At the r2SCAN level, orthorhombic Mo₆V₅Ti [Immm] shows a minimum vanadium–molybdenum bond distance d_min of 2.63 Å and a minimum titanium–molybdenum bond distance d_min of 2.68 Å.
According to r2SCAN, Sr3(AsO4)2 [R-3m] has an average electron effective mass of 0.43 m_0.
At the r2SCAN level, Hf3MnFe8 [R3m] shows a G-modulus of 93.2 GPa, an elastic modulus of 233 GPa, a Poisson's ratio (μ) of 0.25, a volumetric mass density of 10.2 g/cm³, a bulk modulus under hydrostatic loading of 154 GPa and a universal anisotropy index A^U of 0.10.
At the r2SCAN level, tetragonal InHfRh₂ [P4/mmm] shows a formation energy from the elements of -0.8 eV per atom.
According to r2SCAN+rVV10, NaTl3In2Cl6 [C2/m] has a formation energy from the elements of -1.2 eV per atom.
At the r2SCAN level, monoclinic Mo₃Y₂Ge₄ [P2₁/c] shows a n(Ge 4p) per atom summed over filled states of 2.8 and a germanium 4p band centre (filled states only, Fermi level at zero) of -3.50 eV.
According to r2SCAN, orthorhombic Ir₂TaYSb₂ [Pmn2₁] has a distance to the convex hull of 16 meV atom⁻¹, a cohesive energy of 6.11 eV per atom, a volumetric mass density of 11.56 g/cm³ and a formation energy with SOC of -0.863 eV per atom.
According to r2SCAN, tetragonal InAg₂MgBa [I4̄m2] has an interband contribution to ε2 at 3 eV of 6.2 and an interband contribution to ε2 at 5 eV of 3.7.
At the r2SCAN+rVV10 level, triclinic C₁₇H₁₉ClO [P1̄] shows a mean Bader charge on carbon atoms of 0.01 e, a mean Bader charge on hydrogen atoms of 0.07 e, a mean Bader charge on oxygen atoms of -1.14 e and a mean Bader charge on chlorine atoms of -0.34 e.
At the r2SCAN level, RbO2 [Immm] shows a mean Bader charge on rubidium atoms of 0.89 e and a mean Bader charge on oxygen atoms of -0.44 e.
At the r2SCAN+rVV10 level, monoclinic HfYCa₂Sb₄ [P2/m] shows a plasma frequency of 2.87 eV, a √⟨v_F²⟩ of 5.70 ×10⁵ m/s, a resistivity–mean free path product (ρλ) of 36.1 ×10⁻¹⁶ Ω m², a lowest free-carrier plasma energy of 2.25 eV, a highest plasma frequency ωp in any direction of 3.14 eV and a figure of merit ρλ along the optimal transport axis of 29.6 ×10⁻¹⁶ Ω m².
According to r2SCAN, tetragonal Bi₂GaAu₇ [P4̄m2] has a bare Drude plasma energy of 4.57 eV, a smallest principal Drude plasma energy ħω_p of 3.23 eV, a lowest plasmon energy of 10.43 eV, a negative of the ratio of the real to the imaginary part of the permittivity at 633 nm of 0.75, a solar absorptance αs (opaque) of 28 % and a visible light transmittance of a 10 nm film of 22 %.